Formula	Symmetry	Case	Theory	Remark	Result
Re on Ti's site in amorphous Ru50Ti50	-	mean over sites	r2SCAN	a learned potential made the glass	net Bader charge of Re -0.28 e; Bader atomic volume of Re 17.4 Å³; magnetic moment per Re atom 0 μB; shortest Re–X distance (X = any atom) 2.51 Å
Ta5N6	P63/mcm	interstitial Re	r2SCAN	-	Re Bader charge 1.14 e; μ(Re) 0 μB; relaxation volume 7.3 Å³; closest Re-N contact 2.10 Å; closest Re-Ta contact 2.67 Å
MoN	Pnma, #62	Re_i migration, b < c < a	r2SCAN	-	Q_B(Re, TS) from Bader charge analysis 0.68 e; Re magnetic moment at the saddle point 0 μB; relaxation volume at the saddle point 25.9 Å³; shortest Re-N interatomic distance at the saddle point 1.91 Å; shortest Re-Mo interatomic distance at the saddle point 2.14 Å
VN	P-6m2, #187	added Re atom, in a V site, the original V pushed off it	r2SCAN	-	Re Bader charge 1.33 e; μ(Re) 0 μB; relaxation volume 21.8 Å³; closest Re-N contact 2.04 Å